Compound, System, Method, Remark, Result
"a-InGaZnO4 (low density, 5.24 g/cc)", "O atom (bonded to 1 In, 1 Ga and 2 Zn; 3.31 Å from the defect) at interstitial H (charge +1; as a hydroxyl; nearest metals Ga at 2.5 Å, Zn at 2.5 Å, Zn at 2.9 Å, In at 3.1 Å and In at 3.4 Å)", r2SCAN, such values missed their lab check; a learned potential made the glass, C_Q(¹⁷O) 2.74 MHz; η (EFG) 0.41
amorphous In-Ga-Zn oxide (In:Ga:Zn = 5:1:3), "O atom (bonded to 3 In and 1 Zn at 2.01 to 2.44 Å), defect-free, quenched sample 3", LAK on r²SCAN geometries, such values missed their lab check; a learned potential made the glass, C_Q(¹⁷O) -2.48 MHz
amorphous oxide of Ga and Zn in the atomic ratio 5:1, "O atom (bonded to 2 Ga and 1 Zn; 2.69 Å from the defect) at interstitial H (charge -1; as a hydroxyl; nearest metals Ga at 2.5 Å, Ga at 2.6 Å, Ga at 2.6 Å, Ga at 2.7 Å and Ga at 2.8 Å)", HSE06 on r²SCAN geometries, "such values missed their lab check; a learned potential made the glass; metals trap two of the electrons, and in HSE06 such forms are almost never as stable as charge +1; the sign means little, as η is near 1", C_Q(¹⁷O) 4.15 MHz
amorphous In-Ga-Zn-O (In:Ga:Zn = 4:2:3), "O atom (bonded to 2 Ga and 1 Zn; to 2 Ga and 2 Zn without the defect; 3.10 Å from the defect) at an O vacancy (charge 0; the missing O was bonded to 1 In, 1 Ga and 2 Zn; nearest metals Ga at 1.7 Å, Zn at 1.9 Å, Zn at 2.0 Å, In at 2.9 Å and Ga at 3.2 Å)", r2SCAN, such values missed their lab check; a learned potential made the glass, C_Q(¹⁷O) 2.12 MHz; η (EFG) 0.65
amorphous oxide of In and Ga in the atomic ratio 1:1, "O atom (bonded to 2 In and 1 Ga; 2.56 Å from the defect) at an O vacancy (charge 0; the missing O was bonded to 1 In and 3 Ga; nearest metals In at 1.5 Å, Ga at 1.6 Å, Ga at 2.7 Å, Ga at 2.7 Å and Ga at 3.1 Å)", LAK on r²SCAN geometries, such values missed their lab check; a learned potential made the glass; includes a lasting rearrangement of the glass, C_Q(¹⁷O) 5.41 MHz
amorphous In-Ga oxide (In:Ga = 3:1), "O atom (of a hydroxyl; neighbours In at 2.25 Å (which has 6 O), Ga at 2.28 Å (5 O), In at 2.29 Å (4 O); H at 1.003 Å; 1.0 Å from the defect) at interstitial H (charge -1; as a hydroxyl; nearest metals In at 2.6 Å, In at 2.6 Å, In at 2.7 Å, Ga at 2.8 Å and Ga at 2.9 Å)", HSE06 on r²SCAN geometries, "such values missed their lab check; a learned potential made the glass; it may ionize in a larger cell; metals trap two of the electrons, and in HSE06 such forms are almost never as stable as charge +1", C_Q(¹⁷O) 4.92 MHz; η (EFG) 0.64
amorphous oxide of In and Zn in the atomic ratio 5:1, "O atom (bonded to 3 In and 1 Zn; 3.26 Å from the defect) at interstitial H (charge -1; as a hydroxyl; nearest metals In at 2.7 Å, In at 2.8 Å, In at 2.8 Å, In at 2.8 Å and In at 2.9 Å)", HSE06 on r²SCAN geometries, "such values missed their lab check; a learned potential made the glass; metals trap two of the electrons, and in HSE06 such forms are almost never as stable as charge +1; includes a lasting rearrangement of the glass", C_Q(¹⁷O) 3.22 MHz
amorphous Ga-Zn oxide (Ga:Zn = 2:1), "O atom (bonded to 2 Ga and 1 Zn; 3.30 Å from the defect) at interstitial H (charge +1; as a hydroxyl; nearest metals Ga at 2.4 Å, Zn at 2.5 Å, Ga at 2.7 Å, Ga at 2.8 Å and Zn at 2.8 Å)", LAK on r²SCAN geometries, such values missed their lab check; a learned potential made the glass, C_Q(¹⁷O) 5.56 MHz
amorphous oxide of In and Zn in the atomic ratio 1:1, "O atom (bonded to 3 In and 1 Zn; 3.05 Å from the defect) at interstitial H (charge +1; as a hydroxyl; nearest metals Zn at 2.2 Å, Zn at 2.3 Å, In at 2.4 Å, Zn at 2.8 Å and In at 2.9 Å)", HSE06 on r²SCAN geometries, "such values missed their lab check; a learned potential made the glass; the sign means little, as η is near 1", C_Q(¹⁷O) -1.96 MHz
amorphous In-Ga-Zn-O (In:Ga:Zn = 1:3:6), "O atom (bonded to 2 In and 1 Zn; 3.05 Å from the defect) at interstitial H (charge -1; as a hydroxyl; nearest metals Ga at 2.4 Å, Zn at 2.6 Å, In at 2.7 Å, In at 2.7 Å and Zn at 3.0 Å)", r2SCAN, "such values missed their lab check; a learned potential made the glass; metals trap two of the electrons, and in HSE06 such forms are almost never as stable as charge +1; the sign means little, as η is near 1", C_Q(¹⁷O) -4.51 MHz; η (EFG) 0.96
amorphous In-Ga-Zn-O (In:Ga:Zn = 3:2:1), "O atom (bonded to 1 In, 2 Ga and 1 Zn; 3.68 Å from the defect) at an O vacancy holding one H (charge +1; as H on metal; the missing O was bonded to 2 In and 1 Zn; nearest metals In at 1.9 Å, Zn at 2.3 Å, In at 2.6 Å, Ga at 2.9 Å and Ga at 3.3 Å)", r2SCAN, such values missed their lab check; a learned potential made the glass; includes a lasting rearrangement of the glass, C_Q(¹⁷O) 3.31 MHz; η (EFG) 0.72
amorphous In-Ga-Zn-O (In:Ga:Zn = 4:1:1), "O atom (bonded to 4 In at 2.06 to 2.27 Å), quenched structure 2, no defects", r²SCAN with semicore states, such values missed their lab check; a learned potential made the glass, C_Q(¹⁷O) -1.88 MHz